Within r2SCAN+SOC, PbNb2 in I4/mmm is found to have a volume of 20 Å³ per atom.

Within PET-OMAD-S (machine-learned potential), MgGaIrCa in R3m is found to have a volume of 22 Å³ per atom.

ZrSiC2 in P63mc (-2.25% biaxial strain in the (0001) plane) was studied in DFT-PBEsol, where its energy relative to the unstrained cell equals 14.81 meV/atom and its mean in-plane stress, positive in tension equals -8.178 GPa.

ordered MgS0.2Te0.8 in I-4m2 was studied in DFT-r2SCAN, where its formation energy equals -1.2 eV per atom.

CuAgCaSi2 in I-4m2 (at 1.5 GPa) was studied in AM05, where its computed band gap equals 0.0 eV.

ordered Hg0.75Zn0.25Se in I-42m was studied in Stillinger-Weber (force field) (remark: without LO-TO splitting), where its highest zone-center phonon equals 294 cm⁻¹.

ordered HfS1.25Te0.75 in Pm (under uniaxial strain of +1.6% in the [100] direction, other dimensions fixed) was studied in rVV10 (remark: without LO-TO splitting), where its highest zone-center phonon equals 298 cm⁻¹.

ordered MgSi0.5Ge0.5As2 in I-4 was studied in mBJ+SOC, where its hole mass (harmonic mean over directions) equals 0.296 m_e.